Computed values

Calculations on Sn on Si's site in NiSi (space group Pnma) with PBEsol (remark: not checked against measurements) yield a defect formation energy relative to the lowest-energy Sn site at the Ni-rich limit where a native defect becomes spontaneous of 0.00 eV, a defect formation energy relative to the lowest-energy Sn site at the Si-rich limit where a native defect becomes spontaneous of 0.00 eV and a ΔEf relative to the most stable Sn site (midpoint chemical potentials) of 0.00 eV.

With r²SCAN, we obtain for a Sn dopant on a Si site in titanium disilicide (space group #70) (lattice parameters ordered a < b < c) (remark: not checked against measurements) a defect formation energy relative to the lowest-energy Sn site at the Ti-rich limit where a native defect becomes spontaneous of 0.00 eV, a defect formation energy relative to the lowest-energy Sn site at the Si-rich limit where a native defect becomes spontaneous of 1.24 eV and a ΔEf relative to the most stable Sn site (midpoint chemical potentials) of 0.00 eV.